[N12] Cu3ZnGa2 in P4/mmm, no. 123: DOS near E_F (about ±0.2 eV) = 0.225 states/eV per atom
[PBEsol+DMFT] Co4Hf3Ga in Im-3m, no. 229: calculated bandgap energy = 0.00 eV
[r2SCAN+D3(BJ)] Sn4TiS4Se6 in P3m1, no. 156, external pressure of 2 GPa: calculated minimum direct band gap = 0.589 eV
[HSE06] Be2HgZnSe4 in Cm: unit-cell parameter a = 13.15 Å, lattice parameter b = 3.896 Å, lattice constant c = 6.780 Å, calculated density = 5.818 g/cc, mean NN distance = 2.311 Å, angle between the a and c axes of the conventional cell = 99.75 degrees